Compound & Symmetry & Case & Functional & Remark & Result \\
\hline
Ni(CH₂CHCH₂)₂ on Al/Ni-terminated NiAl(110) with 12.8 preadsorbed Al atoms/nm² & - & 0.94 nm² surface supercell & r²SCAN+rVV10//rev-vdW-DF2 & the same calculation in rev-vdW-DF2 missed its lab check on clean surfaces; the surface itself rearranges; it binds differently on the clean surface & change in adsorption energy from the clean surface (positive if weaker) -0.95 eV \\
amorphous oxide with a metal composition of In:Ga:Zn = 1:1:2 & - & O atom (bonded to 2 Ga and 1 Zn; 3.50 Å from the defect) at an O vacancy with one H 4.8 Å away (charge -1; as H on metal; the missing O was bonded to 1 In and 2 Zn; the metals nearest to the vacant site are In at 1.4 Å, Zn at 2.0 Å, Zn at 2.5 Å, Zn at 3.1 Å and Zn at 3.3 Å) & DFT (r2SCAN) & such values missed their lab check; a learned potential made the glass; metals trap two of the electrons, and in HSE06 such forms are almost never as stable as charge +1 & quadrupole coupling C_Q of ¹⁷O 4.43 MHz; field-gradient asymmetry η 0.48 \\
3C-silicon carbide & - & vanadium-on-Si substitution, overall spin moment 1 μB when the defect charge is 0, 2 μB when it is -1 & hybrid DFT (HSE06) & - & transition level above valence band (0/-1) 2.07 eV; transition level below conduction band (0/-1) 0.16 eV \\
reaction ZrF4(g) → ZrF4(s) & - & - & r²SCAN+rVV10//rev-vdW-DF2 & this method missed its lab check, putting depositions too far uphill & electronic reaction energy -2.63 eV; reaction free energy with each gas at 1 bar (200 °C) -1.52 eV; reaction free energy with each gas at 1 bar (300 °C) -1.31 eV; reaction free energy with each gas at 1 bar (400 °C) -1.09 eV \\
low-density amorphous InGaZnO₄ (5.24 g/cm³) & - & H atom (neighbours Zn at 1.73 Å (which has 3 O), In at 1.90 Å (4 O); nearest O at 2.63 and 2.94 Å) at an O vacancy with one H 2.3 Å away (charge +1; as H on metal; the missing O was bonded to 1 In, 1 Ga and 1 Zn; the metals nearest to the vacant site are In at 2.1 Å, Zn at 2.4 Å, Ga at 3.3 Å, In at 3.5 Å and Zn at 3.7 Å) & HSE06 on r²SCAN geometries & such values missed their lab check, which had only other elements; a learned potential made the glass; includes a lasting rearrangement of the glass & quadrupole coupling C_Q of ²H 0.051 MHz; field-gradient asymmetry η 0.44 \\
reaction Mo(EtCp)* + O* → Mo* + cyclo[C(CH2CH3)(O)CHCHCHCH]* on Mo(110) & - & - & harmonic transition-state theory on optB88-vdW//rev-vdW-DF2 & the same calculation in rev-vdW-DF2 missed its lab check on barriers; an adsorbate's ring lies on the surface, and has nearly left its metal; a lower path, on which other bonds change too, may exist & log10 of the forward rate constant in s⁻¹ (200 °C, per site at unit coverages) -15.2; log10 of the forward rate constant in s⁻¹ (300 °C, per site at unit coverages) -10.2; log10 of the forward rate constant in s⁻¹ (400 °C, per site at unit coverages) -6.7 \\
a Si dangling bond (backed by three N) near the interface of Si3N4 on the polar faces of Al0.25Ga0.75N & - & 5.1 Å into the amorphous Si3N4 from interface 2, the N face, (000-1), of Al0.25Ga0.75N against Si3N4, total charge 0, reaction: among the atoms of Si-H + NH3, a step that breaks Si-H, Si-H and N-H and forms Si-H, Si-H and H-N & r²SCAN+rVV10 & one path at one site in one model; a more direct path may be much lower; not checked against measurements & energy of the transition state relative to the neutral passivated site alone and NH3 in the gas 2.09 eV \\
antipolar orthorhombic (Pbca) Hf0.5Zr0.5O2 with N on 1.56% of the anion sites and F on 1.56% of the anion sites & - & zero pressure, one Hf₁₆Zr₁₆O₆₂NF SQS & HSE06 on r²SCAN+rVV10 geometries & not checked against measurements & theoretical band gap (counting any defect levels) 5.06 eV \\
gas-phase reaction between GeH₄ and SiHCl yielding the insertion product GeH₃SiH₂Cl & - & - & ωB97X-D3(BJ) & - & reaction entropy at 298 K and 1 bar -136.3 J/(mol K); zero-point contribution to the reaction enthalpy 12.6 kJ/mol \\
hafnium oxide & No. 14 & decohesion at a (1̄11) layer of interstitial hydrogen atoms, baddeleyite-type, cell axes ordered a < b < c, β = 100°, H density 4.57 nm⁻² or 2 per primitive 2D cell, charge-neutral, split between atomic layers spaced 0.67 Å, O outermost on each side & DFT (r2SCAN) & on a k-mesh that may miss the band edges & theoretical band gap (at a rigid opening of 2.2 Å) 3.21 eV \\
Nb₄N₃ & No. 139 & interstitial O diffusion, kick-out configuration with O in place of N at the energy minimum, transport in the fastest direction, lying within the (001) plane & RPBE + harmonic transition-state theory on rescaled r²SCAN geometries and vibrations & not checked against measurements; the lowest interstitial has a host atom off its site, which may take a high barrier to reach; in the undisturbed crystal it would dissolve less, bind to vacancies more strongly and perhaps move faster; one saddle of the network is mostly a move of host atoms, with an assumed prefactor; a lower path may have been missed; reaching this path from the most stable site may cost more & log10 of the diffusivity in m²/s (100 °C) -48.8; log10 of the diffusivity in m²/s (400 °C) -29.9; log10 of the diffusivity in m²/s (800 °C) -21.2; activation energy of diffusion (Arrhenius slope at 400 °C) 3.13 eV; log10 of the diffusion prefactor D0 in m²/s (400 °C) -6.5 \\
transition state of the gas-phase protolysis Al(CH3CH(CH3)O)(CH3)(OH) + H2O → Al(CH3CH(CH3)O)(OH)2 + CH4 & - & via the spin-singlet route & ωB97X-D3(BJ) & - & magnitude of the imaginary frequency 1257 cm-1; Al-H distance (additional bond between the two reactants) 1.80 Å; Al-H Mayer bond order (additional bond between the two reactants) 0.14; total Hirshfeld charge on the first reactant's atoms -0.04 e \\
rutile (titanium dioxide) & - & Co-on-Ti substitution, charge -1, spin 2, about D2h symmetry, nucleus: Ti with 6 O at 1.94 to 1.99 Å, 3.55 Å from the atom with the most spin, mean of 4 alike & hybrid DFT (HSE06) & hardly checked against measurements for such a metal; the ground state is unsure & principal ⁴⁷Ti hyperfine value (smallest in size) 0.04 MHz; principal ⁴⁷Ti hyperfine value (middle in size) -0.07 MHz; principal ⁴⁷Ti hyperfine value (largest in size) -0.55 MHz; core-polarization part of the isotropic ⁴⁷Ti hyperfine coupling 0.10 MHz \\
platinum adatom on iridium (110) & - & - & transition-state theory on RPBE with PBEsol's prefactor & the same calculation in r2SCAN+rVV10 missed its lab check on barriers & rate per path of hopping in the second easiest direction (25 °C) 8.8e-08 s⁻¹; rate per path of hopping in the second easiest direction (100 °C) 0.00065 s⁻¹; rate per path of hopping in the second easiest direction (250 °C) 17 s⁻¹; rate per path of hopping in the second easiest direction (400 °C) 4700 s⁻¹ \\
CO adsorbed on fluorinated wurtzite ZnO(0001), with 5.6 bridging F per nm² & - & coverage 0.92 per nm², intact & r²SCAN+rVV10 & the slab has an unscreened polarization field & net Bader charge on the adsorbate 0.06 e; vacuum level shift on adsorption -0.20 eV \\
the reaction HfH(NH2)CpCl2* → Hf(NH2)CpCl2* + H* on Hf/N-terminated HfN(100) & - & - & harmonic transition-state theory on r²SCAN+rVV10//rev-vdW-DF2 & the same calculation in rev-vdW-DF2 missed its lab check on barriers & log10 of the forward rate constant in s⁻¹ (200 °C) 3.5; log10 of the forward rate constant in s⁻¹ (300 °C) 5.1; log10 of the forward rate constant in s⁻¹ (400 °C) 6.3; log10 of the backward rate constant in s⁻¹ (300 °C, per site at unit coverages) 6.5 \\
palladium silicide & No. 189 & Sb diffusing by the vacancy mechanism, Pd-site substitutional–vacancy pair, vacancy also on the Pd site & RPBE on r²SCAN geometries & not checked against measurements; the whole cell distorts, so it may depend on the cell's size; an upper bound; activation energies built on it missed their lab check & migration barrier (within the (001) plane) 1.15 eV; upper bound on the migration barrier (in all three dimensions) 2.29 eV; top of the highest hop in which the guest moves (above the lowest guest-vacancy pair) 1.14 eV \\
amorphous indium-zinc oxide (1:5 In:Zn) & - & Zn atom (neighbours O at 1.91, 1.94 and 1.96 Å; H at 1.67 Å; nearest metal Zn at 2.76 Å; 1.67 Å from the defect) at interstitial H (charge -1; as H on metal; nearest metals Zn at 1.7 Å, Zn at 1.7 Å, Zn at 1.9 Å, Zn at 3.1 Å and Zn at 3.2 Å) & LAK ΔSCF on r²SCAN geometries & not checked against measurements; a learned potential made the glass; usually not the lowest form at this charge; without the cell's charged background, about 0.2 eV higher per unit of positive charge & core-level Zn 2p binding-energy shift (relative to its element's mean in the defect-free film) 0.42 eV \\
amorphous gallium-zinc oxide (2:1 Ga:Zn) & - & O atom (bonded to 2 Ga and 1 Zn; 3.21 Å from the defect) at an O vacancy (charge 0; the missing O was bonded to 3 Ga; nearest metals Ga at 1.3 Å, Ga at 1.8 Å, Ga at 2.9 Å, Zn at 3.4 Å and Ga at 3.5 Å) & DFT (r2SCAN) & not checked against measurements; a learned potential made the glass; includes a lasting rearrangement of the glass; with the core hole its sign may differ & initial-state O 1s binding-energy shift (relative to its element's mean in the defect-free film) 0.15 eV; initial-state O 1s binding-energy shift (relative to the same atom without the defect) 0.35 eV \\
(001)-oriented monoclinic HfO₂ between (001)-oriented TaN electrodes & - & N atom (bonded to 1 Al at 1.86 Å and 3 Ta at 2.11 to 2.34 Å; bonded to the added Al; in the electrode's outer plane) at Al on Ta's site (0.3 Å outside the electrode's outer plane) in a stack & PBEsol ΔSCF on r²SCAN geometries & atoms' shifts narrowly missed their lab check; one small model of the interface; the stack has a lower, rebuilt form; includes a wider rearrangement of the stack & core-level N 1s binding-energy shift (relative to the same atom without the defect) -0.72 eV; initial-state part of the N 1s shift (relative to the same atom without the defect) -0.85 eV; final-state (screening) part of the N 1s shift (relative to the same atom without the defect) 0.13 eV \\
gaseous Ga(EtCp)Me2 & - & name: (ethylcyclopentadienyl)dimethylgallium & G0W0@ωB97X-D3(BJ)//ωB97X-D3(BJ) & not checked against measurements & binding energy of occupied level 2 (counted from the highest, with levels of like energy grouped) 8.3 eV; binding energy of occupied level 3 (counted from the highest, with levels of like energy grouped) 9.9 eV; binding energy of occupied level 4 (counted from the highest, with levels of like energy grouped) 11.3 eV; binding energy of occupied level 5 (counted from the highest, with levels of like energy grouped) 12.0 eV; binding energy of occupied level 6 (counted from the highest, with levels of like energy grouped) 13.0 eV; binding energy of occupied level 7 (counted from the highest, with levels of like energy grouped) 13.6 eV \\
Si(100)-(2×1), with one F on each dimer atom & - & one impact of a neutral 50 eV Ar atom, incident along the normal, on a line that passes 1.28 Å from F 1.5 Å above the top and 1.26 Å from Si at the top, slab at 0 K, depths below the host's highest atom, negative above it & r²SCAN molecular dynamics & one trajectory, not a mean & depth of the projectile (at 27.9 fs) -0.67 Å; depth of the projectile (at 33.6 fs) -0.08 Å; depth of the projectile (at 34.9 fs) 0.03 Å; depth of the projectile (at 70.4 fs) 1.29 Å; depth of the projectile (at 159 fs) 1.49 Å; depth of the projectile (at 258 fs) -0.95 Å \\
(101̄0) LaCl₃ surface & - & reaction La(NMe2)2* + Cl* + HNMe2(g) → La(NMe2)3* + HCl(g) at a top La atom (originally bonded to 8 Cl), surface unit cell of 1.96 nm² & ωB97M-V//r²SCAN+rVV10 & not checked against measurements; a state may be metastable & reaction energy of the ligand's uptake 2.18 eV \\
C & Fd-3m & Ru on C's site, charge -1, spin 1/2, about C3v symmetry, nucleus: C with 4 C at 1.50 to 1.56 Å and 1 Ru at 2.47 Å, 2.47 Å from the atom with the most spin, mean of 3 alike & r²SCAN on HSE06 geometries & - & net spin on the atom (in its Voronoi cell) 0.009 electrons \\
strontium and tantalum co-doped Hf₀.₅Zr₀.₅O₂, antipolar orthorhombic phase (Pbca), at 3.12% and 6.25% of cation sites, respectively & - & zero pressure, one Zr₁₅Hf₁₄Ta₂SrO₆₄ SQS & DFT (r2SCAN) & not checked against measurements & energy relative to the polar Pca21 phase -13.8 meV per formula unit \\
second intermediate in the aqueous cleavage of the Si-O bond of Si(NH2)3-OSiH3 (a cluster model of silicon oxynitride) by H2F3⁻ & - & 3 further explicit waters, etchant at 1 mol/L, associative path; at this point: adduct & ωB97M-V/SMD//B3LYP-D4 & - & Si-O Wiberg bond order (bond to the leaving group) 0.70; intrinsic atomic orbital charge on the central Si 1.84 e; intrinsic atomic orbital charge on the leaving O -1.02 e; Si-F Wiberg bond order (new bond) 0.50 \\
silanol-terminated SiO₂(101) in the α-cristobalite structure, α_OH = 4.9 OH/nm² (single silanols only) & - & reaction O-Co(C5H5)* + MeOH → O-Co(OMe)* + CpH (co-reactant's ligand exchange; following O-H* + CoCp2 → O-Co(C5H5)* + CpH; the grafted Co is bonded to one O and one OH of the surface), surface cell area 1.63 nm² & HSE06-D3(BJ)//r²SCAN+rVV10 & r2SCAN+rVV10 missed its lab check on barriers; a spin crossing wasn't calculated; its electronic state is in doubt; the reference surface isn't in its lowest form; the reference surface relaxed to a lower form & activation barrier (from the adsorbed state) 0.69 eV; overall barrier (largest rise from any state to a later one, desorption included) 1.03 eV \\
elementary step SiH₂I₂* → SiH₂I* + I* on tetragonal MoSi₂(112) (Si termination) with C₆H₆ pre-adsorbed at 1.8 per nm² & - & 1.65 nm² surface supercell & harmonic transition-state theory on RPBE//rev-vdW-DF2 & the reactant is unbound in this method, so this means little & log10 of the forward rate constant in s⁻¹ (200 °C) 9.9; log10 of the forward rate constant in s⁻¹ (300 °C) 10.3; log10 of the forward rate constant in s⁻¹ (400 °C) 10.6 \\
gaseous AlCl2(NC4H8) & - & name: dichloro(pyrrolidino)aluminium & binary-encounter-Bethe (BEB) theory on G0W0 levels//ωB97X-D3(BJ) & not checked against measurements & total electron-impact ionization cross section at 10 eV 0.133 Å²; total electron-impact ionization cross section at 12 eV 0.448 Å²; total electron-impact ionization cross section at 15 eV 3.00 Å²; total electron-impact ionization cross section at 20 eV 8.22 Å²; total electron-impact ionization cross section at 30 eV 15.6 Å²; total electron-impact ionization cross section at 50 eV 21.4 Å² \\
β-silicon nitride & - & pair made of a Mg-on-Si substitution and Si on the N site, N site type: 3 × Si at mean 1.74 Å, spin polarization 0 μB at q = +3 and 1 μB at q = +2 & hybrid DFT (HSE06) & it has rearranged away from the named sites & transition level above valence band (+3/+2) 2.45 eV; transition level below conduction band (+3/+2) 3.31 eV \\
AbC AcB-stacked antiparallel bilayer CaI₂ & - & anion positions in capital letters, lowest atomic plane first & r²SCAN+rVV10 & - & interlayer spacing between the facing atomic planes 3.483 Å; interlayer shear mode of rigid layers 12.1 cm-1; interlayer breathing mode of rigid layers 23.8 cm-1 \\
magnesium oxide & No. 225 & pair made of a F-on-O substitution and a Sc-on-Mg substitution, charge 0, spin 1, about Cs symmetry, nucleus: Mg with 5 O at 2.03 to 2.14 Å, 2.93 Å from the atom with the most spin, mean of 2 alike & r²SCAN on HSE06 geometries & the ground state is unsure & quadrupole coupling eQVzz/h of ²⁵Mg -3.35 MHz; net spin on the atom (in its Voronoi cell) 0.177 electrons \\